Calculated properties

LiSH·H2O (space group C2/m, no. 12); r2SCAN+rVV10; formation enthalpy: -0.98 eV per atom
Al4CoNiY2 (space group Amm2, no. 38); r2SCAN meta-GGA; imaginary part of the interband dielectric function at 0.5 eV: 46; imaginary part of the interband dielectric function at 0.75 eV: 31; imaginary part of the interband dielectric function at 1 eV: 21; imaginary part of the interband dielectric function at 1.25 eV: 23; imaginary part of the interband dielectric function at 1.5 eV: 24; imaginary part of the interband dielectric function at 2 eV: 19
Al3Ir2NiTi3 (space group P-62m, no. 189); r2SCAN meta-GGA; shortest Ni–Al bond length: 2.41 Å; shortest Ir–Al bond length: 2.66 Å; shortest Ti–Ir bond length: 2.66 Å
Ni2Zn3In (space group P6/mmm); r2SCAN meta-GGA; maximum ρλ over the transport axes: 10.6 ×10⁻¹⁶ Ω m²
Ca3RhZn2 (space group Pnma, no. 62); r2SCAN meta-GGA; electric field gradient (EFG) Vzz at rhodium nuclei: 3.63 ×10²¹ V/m²; quadrupole asymmetry parameter for rhodium: 0.73
GeLi2Se4Zr (space group P2/m, no. 10); r2SCAN meta-GGA; energy above the convex hull: 40 meV atom⁻¹; energy of cohesion: 4.03 eV per atom; density: 4.84 g/cm^3
As3BaSr (space group Cmmm, no. 65); r2SCAN+rVV10; Fermi-level DOS projected onto Ba 5d orbitals (per eV per Ba atom): 0.26; Fermi-level DOS projected onto Sr 4d orbitals (per eV per Sr atom): 0.28; Fermi-level DOS projected onto As 4s orbitals (per eV per As atom): 0.045; Fermi-level DOS projected onto As 4p orbitals (per eV per As atom): 0.40
C14H16N4O4Sn (space group P-1); r2SCAN+rVV10; n(Sn 5p) per atom summed over filled states: 1.1; occupied Sn 5p band center relative to the valence band maximum: -4.00 eV; n(C 2p) per atom summed over filled states: 3.0; occupied C 2p band center relative to the valence band maximum: -4.56 eV; n(O 2p) per atom summed over filled states: 4.5; occupied O 2p band center relative to the valence band maximum: -3.85 eV
Sc2Zn16Ge (space group R3m); r2SCAN meta-GGA; maximum ρλ over the transport axes: 20.8 ×10⁻¹⁶ Ω m²
Li4PdHfO6 (space group C2); r2SCAN meta-GGA; splitting of the top two valence bands: 0.12 eV
B2 RuTa; r2SCAN meta-GGA; reflectance dip wavelength: 650 nm; dip reflectance: 41 %
KNa2Tl3Cl6 (space group C2/m); r2SCAN+rVV10; cell volume per atom: 28.1 Å³ per atom
Au4S3Tl2 (space group Pmmn, no. 59); r2SCAN meta-GGA; hole eff. mass (c direction): 0.20 m_e; a-axis hole effective mass: 0.72 m_e; hole eff. mass (b direction): 0.94 m_e
ordered Sc2BiSb0.5As0.5 (space group P2/m, no. 10); r2SCAN+rVV10; G: 42.5 GPa; elastic modulus: 107 GPa; negative ratio of transverse to axial strain: 0.26; density: 6.69 g/cm^3; hydrostatic bulk modulus: 73.6 GPa; universal elastic anisotropy index: 0.87
BaSnO3 (space group Pnma); r2SCAN meta-GGA; n(O 2p) per atom summed over filled states: 5.1; occupied O 2p band center relative to the valence band maximum: -1.41 eV
C20H15NO (space group P-1, no. 2); r2SCAN+rVV10; CBM effective mass: 6.90 m_e
Bi2BrS4Sc (space group C2/m, no. 12); r2SCAN+rVV10 shifted to the HSE06 gap; calculated absorption onset relative to the band gap: 0.18 eV; direct absorption onset at α = 10 μm⁻¹: 3.19 eV; α_dir(589 nm): 0.00 per μm; photovoltaic efficiency limit of a 0.5 μm film from direct optical transitions: 7.8 %
Al2La5Sn5 (space group C2/m, no. 12); r2SCAN meta-GGA; stiffness coefficient c44: 36.2 GPa; stiffness coefficient c55: 20.4 GPa; stiffness coefficient c66: 47.8 GPa; stiffness coefficient c15: 3.2 GPa; stiffness coefficient c25: -11.3 GPa; stiffness coefficient c35: 9.9 GPa
Cs2AgSrF6 (space group I4/mmm); r2SCAN meta-GGA; shortest Ag–F bond length: 2.07 Å; shortest Sr–F bond length: 2.37 Å; shortest Cs–F bond length: 3.23 Å
IrK3LiO4 (space group C2/c, no. 15); r2SCAN shifted to the HSE06 gap; refractive index extrapolated to infinite wavelength: 1.89; electronic dielectric constant: 3.58; index of refraction n for 589 nm light: 1.98; birefringence in the long-wavelength limit: 0.185; birefringence (λ = 589 nm): 0.249; direct absorption onset at α = 1 μm⁻¹: 2.63 eV
GeNi5P2 (space group Immm, no. 71); r2SCAN meta-GGA; imaginary part of the interband dielectric function at 0.5 eV: 87; imaginary part of the interband dielectric function at 0.75 eV: 55; imaginary part of the interband dielectric function at 1 eV: 34; imaginary part of the interband dielectric function at 1.25 eV: 27; imaginary part of the interband dielectric function at 1.5 eV: 19; imaginary part of the interband dielectric function at 2 eV: 15
Ga2MoNiO6 (space group C2/c, no. 15); r2SCAN+U; largest sphere-integrated spin magnetisation: 1.70 μ_B
Bi2Cs3In (space group Ibam, no. 72); r2SCAN+rVV10; energy above the convex hull: 16 meV atom⁻¹; energy of cohesion: 2.22 eV per atom; density: 5.35 g/cm^3; energy of formation including the spin-orbit interaction: -0.536 eV per atom
BrF5Pb2Ra (space group P4/nmm, no. 129); r2SCAN shifted to the HSE06 gap + SOC; ordinary index no at 589 nm (E ⊥ c): 1.99; nc(589 nm): 1.93